AuZn<sub>5</sub> (No. 189), (10-10) surface plane, 16.5 Å film; HSE06; work function Φ 3.70 eV